When the Mg-Zr pair ($\mathrm{Mg_{Al}}$–$\mathrm{Zr_{Al}}$) in wurtzite aluminum nitride (charge -1, spin 1/2, about Cs symmetry, nucleus: Al with 4 N at 1.84 to 1.90 Å, 3.25 Å from the atom with the most spin, mean of 2 alike) is calculated with r2SCAN on HSE06 geometries, the ²⁷Al quadrupolar coupling constant is 2.84 MHz and the net unpaired spin inside the atomic Voronoi polyhedron is 0.008 electrons. We ran hybrid DFT (HSE06) on the vacancy-H pair ($\mathrm{V_{Al}}$–$\mathrm{H_{i}}$) in theta-alumina (charge +1, spin 3/2, on the Al site with 4 O at a mean 1.77 Å, about Cs symmetry, nucleus: Al with 6 O at 1.85 to 2.01 Å, 1.91 Å from the atom with the most spin, mean of 2 alike) and found that its ²⁷Al quadrupolar coupling constant is 3.43 MHz, its electric field gradient asymmetry parameter is 0.45, its net unpaired spin inside the atomic Voronoi polyhedron is -0.006 electrons, its s-orbital spin population in the atom's PAW sphere is -0.003 electrons, its p contribution to the site's PAW-sphere spin magnetisation is -0.005 electrons and its integrated d spin density inside the atomic PAW sphere is -0.001 electrons.